crystal  symmetry  case  functional  remark  result
S solute at the Σ9(114)[1-10] STGB in bcc Mo  -  A = 0.84 nm² per solute  r²SCAN  not checked against measurements  energy change on moving the solute from a substitutional site in bulk Mo to its most stable site on either fracture surface -4.98 eV
amorphous In-Ga-O with In:Ga = 3:1  -  In atom (neighbours O at 2.09, 2.17, 2.18, 2.22, 2.23 and 2.30 Å; nearest metal In at 3.22 Å; 7.03 Å from the defect) at an O vacancy holding one H (charge 0; as H on metal; the missing O was bonded to 2 In and 2 Ga; nearest metals Ga at 2.0 Å, In at 2.3 Å, Ga at 2.4 Å, In at 2.4 Å and Ga at 3.4 Å)  LAK on r²SCAN geometries  a learned potential made the glass; it may ionize in a larger cell; this form is never the stable one in HSE06  site-projected s spin magnetisation (PAW sphere) 0.002 electrons; p component of the local spin magnetization in the PAW sphere 0.000 electrons; net spin of d character in the atom's projector augmented-wave sphere 0.000 electrons
splitting of cyclo[CH(SiH)CHCHCHCH]* into cyclopentadienyl* and SiH* on C54-type TiSi2(111) with Si termination  -  -  rev-vdW-DF2  this method missed its lab check  ETS − EIS, with the adsorbed reactant as initial state 0.54 eV
substitutional N at the O site in a-InGaZnO with In:Ga:Zn = 3:1:1  -  site-averaged  HSE  a learned potential made the glass; not checked against measurements, and a related check on crystals missed; a single hole may be bound too weakly  effective correlation energy U -0.07 eV
polar o-HfO2 with 12.5% of the cations replaced by In and 3.12% of the O sites left vacant as compensation  -  0 GPa, Hf28In4O62 quasirandom supercell, single configuration  GGA-PBEsol  -  average clamped static dielectric constant 22.1; ε11^S (static, a = long axis) 19.8; clamped static relative permittivity along b 22.6; ε33^S (static, polar axis c) 23.8
gaseous MoOCl(NMe2)  -  name: chloro(dimethylamido)oxomolybdenum  ωB97M-V//ωB97X-D3(BJ)  the singlet is spin-contaminated, so the true gap may differ much; a ground state's spin is unsure  singlet energy relative to the triplet (without ZPE) 0.04 eV
reaction Rh(MeCp)(chd)* + O* → Rh(MeCp)* + cyclo[CH(O)CHCH2CH2CHCH]* on Rh(211)  -  chd: 1,3-cyclohexadiene  harmonic transition-state theory on rev-vdW-DF2  this method missed its lab check on barriers; the barrier may be too low, as DFT didn't follow the whole path; DFT didn't follow the whole path  base-10 logarithm of the per-site reverse rate constant in s⁻¹ at 300 °C and unit coverages -5.7
surface reaction cyclo[CCCH2CHCHCHCHCH](ads) → cyclo[CCCHCHCHCHCHCH](ads) + H(ads) on IrSi(011) (Si termination, b < a < c setting)  -  -  rev-vdW-DF2  not checked against measurements  reaction energy with each species adsorbed separately 0.46 eV
pristine Ru(0001)  -  reaction Hf(OtBu)4 → C16H35HfO4* + H* (by C-H scission; Hf(OtBu)4 = tetrakis(tert-butoxo)hafnium) at a full inhibitor layer of (dimethylamino)trimethylsilane (bound by SiMe3(NMe2) → SiC5H14N* + ½ H2; 1.9 per nm²), less one molecule per cell,, 10 Pa gas pressure, 1.57 nm² cell  transition-state theory on optB88-vdW//r²SCAN+rVV10  not checked against measurements; an unconfirmed saddle; assumes that the H is carried off; the inhibitors move aside, over an unknown barrier; with estimated vibrations  lg(r_net / s⁻¹) per site, competing pathways excluded, T = 150 °C 4.0; lg(r_net / s⁻¹) per site, competing pathways excluded, T = 250 °C 3.3; lg(r_net / s⁻¹) per site, competing pathways excluded, T = 350 °C 1.9
4H-SiC  -  Mn dopant on a Si site (Mn_Si), 4H polytype, charge 0, spin 3/2, on the hexagonal site of Si, about C3v symmetry, nucleus: Si with 4 C at 1.85 to 1.89 Å, 3.09 Å from the atom with the most spin, mean of 3 alike  PBEsol on HSE06 geometries  may be spin-contaminated; the isotropic part lacks core polarization  ²⁹Si isotropic hf coupling (Axx + Ayy + Azz)/3 -2.73 MHz; axial spin-dipolar term b of the ²⁹Si A-tensor (A∥ = a_iso + 2b) -0.53 MHz
a-In–Ga–Zn–O with cation ratio In:Ga:Zn = 4:2:3  -  O atom (bonded to 1 Ga and 2 Zn; 2.69 Å from the defect) at an O vacancy holding one H (charge +1; as H on metal; the missing O was bonded to 2 In and 1 Zn; nearest metals In at 2.0 Å, Zn at 2.1 Å, In at 2.1 Å, Ga at 3.5 Å and In at 3.5 Å)  LAK on r²SCAN geometries  such values missed their lab check; a learned potential made the glass; the sign means little, as η is near 1  ¹⁷O quadrupolar coupling constant C_Q -3.10 MHz
a-In–Ga–Zn–O with cation ratio In:Ga:Zn = 1:3:2  -  O atom (bonded to 2 Ga and 1 Zn; 3.52 Å from the defect) at an O vacancy holding one H (charge +1; as H on metal; the missing O was bonded to 1 In, 1 Ga and 1 Zn; nearest metals Zn at 1.8 Å, In at 2.2 Å, Ga at 2.7 Å, Zn at 3.3 Å and Zn at 3.7 Å)  HSE06 on r²SCAN geometries  such values missed their lab check; a learned potential made the glass  ¹⁷O quadrupolar coupling constant C_Q 5.22 MHz
amorphous MoO3 with an OH density of 4.1 nm⁻², as a model of native Mo oxide  -  reaction O-H* + MoCl5 → O-MoCl4* + HCl at a full inhibitor layer of aniline (bound by aniline + OH* → C6H6N* + H2O; 2.7 per nm²), less one molecule per cell,, 10 Pa gas pressure, 1.46 nm² cell  transition-state theory on optB88-vdW//r²SCAN+rVV10  not checked against measurements; from a constrained structure, not a true saddle; one patch of a glass that a learned potential made; the constraint may raise the top; the separated products may be too high; with estimated vibrations  lg(r_net / s⁻¹) per site, competing pathways excluded, T = 250 °C 2.9; lg(r_net / s⁻¹) per site, competing pathways excluded, T = 400 °C 4.0; lg(r_net / s⁻¹) per site, competing pathways excluded, T = 550 °C 3.8
polar orthorhombic (Pca21) HfO2 with Y on 18.8% of the cation sites and compensating vacancies on 4.69% of the O sites  -  stress-free, one quasi-random Hf26Y6O61 cell, single domain, axis 1 the long one and 3 along the polarization as counted from fluorite  HSE  not checked against measurements; the polar phase is strongly distorted  stiffness coefficient C44 76 GPa; stiffness coefficient C55 59 GPa; stiffness coefficient C66 81 GPa
cubic (B1) Al0.67Sc0.33N with 18.8% Be on the cation sublattice and 6.25% compensating vacancies on the N sublattice  -  0 GPa, Al23Sc16Be9N45 quasirandom supercell, single configuration  r²SCAN+rVV10  not checked against measurements  a-axis lattice constant 4.225 Å
InGaZnO4  P2/m  Zn on In's site, Ga and Zn ordered in rows, charge +1, spin 1, on the In site with 6 O at a mean 2.19 Å, about Cs symmetry, nucleus: In with 6 O at 2.16 to 2.23 Å, 3.86 Å from the atom with the most spin, mean of 2 alike  HSE  the isotropic part lacks core polarization  A_iso(¹¹⁵In) -26.3 MHz; anisotropic ¹¹⁵In hyperfine interaction constant b (A∥ = a + 2b) -0.30 MHz
amorphous Al2O3 bearing 7.2 fluorine atoms per square nanometer  -  surface Al atom (bonded to F and 4 O, and to F of the adsorbate; 1.8 Å below the adsorbate-free surface's top heavy atom) beside intact adsorbed MoF6, at a coverage of 0.90/nm²  r²SCAN on r²SCAN+rVV10 geometries  one small patch, and a learned potential made the glass; the surface is metastable, as it has a lower form; at best metastable, as a reacted form is lower  ground-state Bader charge of Al 2.53 e; Bader charge of Al with the core hole (hole charge included) 3.01 e
single oxygen vacancy near the interface between (100)-oriented orthorhombic Hf0.5Zr0.5O2 and the amorphous SiO2 beneath it  -  0.3 Å into the orthorhombic Hf0.5Zr0.5O2 from interface 2, at a site bonded to 1 Hf + 1 Si + 1 Zr, Fermi level at the VBM of orthorhombic Hf0.5Zr0.5O2, against O2 molecules  HISS  one site in one model; the defect moves or rebonds away from this site; not checked against measurements  formation energy of the defect with charge q = +2 -2.99 eV; formation energy of the defect with charge q = +1 2.10 eV
gas-phase reaction Mo2O4F4 → 2 MoO2F2  -  -  optB88-vdW//PBE0-D3(BJ)  not checked against measurements  ΔH_diss(298 K) 40.6 kJ/mol
amorphous Ta2O5 surface bearing 4.7 OH groups per nm²  -  reaction Ru(tmm)(CO)3 → Ru(tmm)(CO)2* + CO (Ru(tmm)(CO)3 = tricarbonyl(trimethylenemethane)ruthenium) at a full inhibitor layer of aniline (bound by aniline + OH* → C6H6N* + H2O; 3.9 per nm²), less one molecule per cell,, 10 Pa gas pressure, 1.27 nm² cell  transition-state theory on r²SCAN+rVV10  not checked against measurements; one patch of a glass that a learned potential made; the slab has a lower form; with estimated vibrations  log10 of the first-order pre-exponential factor for reaction of the adsorbed species in s⁻¹ at 250 °C 12.8; log k (base 10, k in s⁻¹) for the surface reaction from the adsorbed state at 250 °C -6.1
S vacancy near the a-HfO2/monolayer-WS2 interface  -  1.5 Å into the monolayer WS2 from interface 1, at a site bonded to 3 W, Fermi level at the VBM of monolayer WS2, against orthorhombic S8  HISS  one site in one model; not checked against measurements  formation energy of the defect with charge q = 0 3.34 eV; formation energy of the defect with charge q = -1 4.81 eV; formation energy of the defect with charge q = -2 7.07 eV
the gas-phase reaction AuMe(OH2) → AuMe + H2O  -  -  a collision-limit estimate on PBE0-D3(BJ)  not checked against measurements  upper-limit estimate of log10(k∞ / s⁻¹) at T = 200 °C 8.8; upper-limit estimate of log10(k∞ / s⁻¹) at T = 300 °C 10.0; upper-limit estimate of log10(k∞ / s⁻¹) at T = 400 °C 10.9
Ir-terminated IrAl(111) surface, CsCl structure type, atomically flat and clean  -  1×1 lateral periodicity  PBEsol + spin-orbit coupling + Boltzmann transport  the same calculation in r2SCAN missed its lab check on pure metals  diffusivity of surface scattering, 1 - p (0 if perfectly specular) 0.576; (ρ − ρ_bulk)·d per surface of a thick film 25.15 μΩ cm nm; pre-relaxation diffuseness 1 - p of electron scattering (0 if perfectly specular) 0.578; thickness-normalised excess resistivity Δρ·d for one surface of a thick film, 100% diffuse scattering 43.67 μΩ cm nm
(-111) face of bare monoclinic HfO2  -  ordered monolayer of the carboxylic acid C13H10O2 (R-COOH → RCOO* + H*, R = biphenyl-4-yl, H* on a surface anion)  BEEF-vdW on rev-vdW-DF2 geometries  not checked against measurements; a small difference, which magnifies errors  ΔE per added molecule (2.29 → 4.58 molecules/nm², ΔE < 0 favorable) -1.6 eV